crystal & space group & method & formation enthalpy [eV atom⁻¹] \\
\hline
RbPb₂Cl₅ & P2₁/c & revPBE+D3 & -1.56 \\